Q: What does HSE06@PBE give for Be2ZnH6 (beryllium zinc hydride) (C222)?
A: The computed energy band gap is 6.56 eV.